First-principles data

InS in R-3m | r2SCAN+D3(BJ) | E − E(Pnnm) 11.71 meV per atom